Simulation summary

The reaction O-H* + O-GaEt2* → (O)2GaEt* + C2H6 (later ligand exchange; following O-H* + GaEt3 → O-GaEt2* + C2H6; the grafted Ga is bonded to one O and one OH of the surface) on hydroxylated wurtzite ZnO(0001) with 5.6 bridging OH/nm² (surface cell area 1.08 nm²) was studied in r2SCAN+rVV10 (remark: may be largely strain; the polar slab has an unscreened field), where its length of the new Ga-O bond in the product equals 1.86 Å.